At the r2SCAN with spin–orbit coupling + Boltzmann transport with a constant mean free path level, SrPd2Bi2 [P4/nmm] (r2SCAN structure) (remark: the same calculation in r2SCAN missed its lab check; without dispersion, so weakly bound layers or chains may lie too far apart; so anisotropic that a polycrystal's value can lie far from the mean) shows a 1/(e·abs(mean RH)) at 295 K of 14.0 ×10²² cm⁻³ and a carrier Hall mobility normalised to a mean free path of 1 nm at 295 K of 0.201 cm²/Vs. At the LAK + Boltzmann transport with a constant mean free path level, V2C [Pbcn] (r2SCAN structure, axes a < c < b) (remark: the same calculation in r2SCAN missed its lab check) shows a 1/(e·abs(mean RH)) at 295 K of 1.16 ×10²² cm⁻³ and a carrier Hall mobility normalised to a mean free path of 1 nm at 295 K of 2.65 cm²/Vs. At the PBEsol + Boltzmann transport with a constant mean free path level, BaSn2Zn2 [P4/nmm, #129] (cell and coordinates from the r²SCAN meta-GGA) (remark: the same calculation in r2SCAN missed its lab check; may not be converged; so anisotropic that a polycrystal's value can lie far from the mean) shows a 1/(e·abs(mean RH)) at 295 K of 0.862 ×10²² cm⁻³ and a carrier Hall mobility normalised to a mean free path of 1 nm at 295 K of 3.19 cm²/Vs. According to r2SCAN with spin–orbit coupling + Boltzmann transport with a constant mean free path, BaCuP [P63/mmc, #194] (cell and coordinates from the r²SCAN meta-GGA) (remark: the same calculation in r2SCAN missed its lab check; the mean Hall coefficient's sign depends on the scattering that is assumed; so anisotropic that a polycrystal's value can lie far from the mean) has a 1/(e·abs(mean RH)) at 295 K of 0.292 ×10²² cm⁻³ and a carrier Hall mobility normalised to a mean free path of 1 nm at 295 K of 2.01 cm²/Vs. According to r2SCAN + Boltzmann transport with a constant mean free path, Ge2NiSr [Cmcm, #63] (r²SCAN meta-GGA geometry, axes labelled b, a, c from longest to shortest) (remark: this method missed its lab check; so anisotropic that a polycrystal's value can lie far from the mean) has a 1/(e·abs(mean RH)) at 295 K of 6.78 ×10²² cm⁻³ and a carrier Hall mobility normalised to a mean free path of 1 nm at 295 K of 0.668 cm²/Vs. At the LAK + Boltzmann transport with a constant mean free path level, Nb5Sb4 [I4/m, #87] (cell and coordinates from the r²SCAN meta-GGA) (remark: the same calculation in r2SCAN missed its lab check) shows a 1/(e·abs(mean RH)) at 295 K of 1.08 ×10²² cm⁻³ and a carrier Hall mobility normalised to a mean free path of 1 nm at 295 K of 2.26 cm²/Vs. At the PBEsol + Boltzmann transport with a constant mean free path level, SrHg [Pm-3m] (r2SCAN structure) (remark: the same calculation in r2SCAN missed its lab check) shows a 1/(e·abs(mean RH)) at 295 K of 10.9 ×10²² cm⁻³ and a carrier Hall mobility normalised to a mean free path of 1 nm at 295 K of 0.391 cm²/Vs. According to r2SCAN + Boltzmann transport with a constant mean free path, HfTe3 [P21/m, #11] (crystal structure from r2SCAN, cell edges b, a, c in order of increasing length) (remark: this method missed its lab check; without dispersion, so weakly bound layers or chains may lie too far apart; so anisotropic that a polycrystal's value can lie far from the mean; numerically unsure, as it hardly conducts in one direction) has a 1/(e·abs(mean RH)) at 295 K of 0.401 ×10²² cm⁻³. At the r2SCAN + Boltzmann transport with a constant mean free path level, HfSiW [Pnma, #62] (crystal structure from r2SCAN, cell edges b, a, c in order of increasing length) (remark: this method missed its lab check; the bands' parts of the mean Hall coefficient nearly cancel, so unequal scattering could change even its sign) shows a 1/(e·abs(mean RH)) at 295 K of 4.15 ×10²² cm⁻³ and a carrier Hall mobility normalised to a mean free path of 1 nm at 295 K of 0.725 cm²/Vs. At the LAK + Boltzmann transport with a constant mean free path level, LaPd2Ga [Pnma] (r2SCAN structure, axes c < b < a) (remark: the same calculation in r2SCAN missed its lab check) shows a 1/(e·abs(mean RH)) at 295 K of 3.01 ×10²² cm⁻³ and a carrier Hall mobility normalised to a mean free path of 1 nm at 295 K of 0.881 cm²/Vs. At the PBEsol + Boltzmann transport with a constant mean free path level, Au3KSn3 [Pmmn, #59] (r2SCAN-optimized geometry with lattice parameters a < b < c) (remark: the same calculation in r2SCAN missed its lab check) shows a 1/(e·abs(mean RH)) at 295 K of 8.43 ×10²² cm⁻³ and a carrier Hall mobility normalised to a mean free path of 1 nm at 295 K of 0.359 cm²/Vs. According to HSE06 + Boltzmann transport with a constant mean free path, BC2Sc2 [I4/mmm, #139] (cell and coordinates from the r²SCAN meta-GGA) (remark: the same calculation in r2SCAN missed its lab check) has a 1/(e·abs(mean RH)) at 295 K of 41.8 ×10²² cm⁻³ and a carrier Hall mobility normalised to a mean free path of 1 nm at 295 K of 0.0919 cm²/Vs.